{"formula": "Co4Fe2SiGe3", "sg": "Pmm2", "xc": "OFR2", "remark": "doubtful: it includes the strain energy of another functional's geometry", "alloy formation enthalpy from the Pmma parent compounds FeCo2Ge2 and FeCo2Si2 [meV per atom]": 3.372}